DFT results

## BN in #216, Mn dopant on a B site (Mn_B), charge 0, spin 2, about D2d symmetry, nucleus: B with 4 N at 1.50 to 1.58 Å, 2.63 Å from the atom with the most spin, mean of 4 alike
PBEsol on HSE06 geometries results
remark: the ground state is unsure
¹¹B isotropic HFCC: 2.91 MHz
b(¹¹B) (A∥ = a + 2b): 1.23 MHz
¹¹B nuclear quadrupole coupling eQV_zz/h: 0.29 MHz
spin density integrated over the atom's Voronoi cell: 0.020 electrons